DFT results

r2SCAN+U+rVV10 gives NaCdVCl₆ (space group P-31c) an electron density of states mass of 6.8 m_e, an effective density of conduction states at 300 K of 4.4e+20 per cm³, a distance to the next conduction band of its spin of 0.00 eV, a hole mass of 12 m_e, a hole density of states mass of 15 m_e and an effective density of valence states at 300 K of 1.5e+21 per cm³.

DFT (r2SCAN) gives RbGd₂CuS₄ (space group Cmcm) an electron density of states mass of 1.1 m_e, an effective density of conduction states at 300 K of 2.7e+19 per cm³, a distance to the next conduction band of its spin of 0.00 eV, a hole mass of 1.5 m_e, a hole density of states mass of 1.9 m_e and an effective density of valence states at 300 K of 6.8e+19 per cm³.